Crystal	Case	Method	Remark	Back-bond scission count per cell
HF adsorbed at 2.3 nm⁻² on hydroxylated bixbyite In2O3(111) bearing 3.4 bridge-bonded OH per nm²	1.78 nm² supercell	r2SCAN+rVV10	a rebuilt layer, which a real surface needn't reach	2
mixed H/I-terminated Si(111), made from the one-H-per-top-Si-atom surface by replacing 5.2 H per nm² with I	1.15 nm² supercell	r2SCAN+rVV10	-	0.0
initially bare α-Al2O3(0001), after replacing 5.1 O per nm² by 2 Br each	1.37 nm² cell	r2SCAN+rVV10	a rebuilt layer, which a real surface needn't reach	4
H-adsorbed Ge(100) (θ = 9.4 H/nm², clean starting surface: p(2×2), buckled dimers)	1.28 nm² supercell	r2SCAN+rVV10	a rebuilt layer, which a real surface needn't reach	2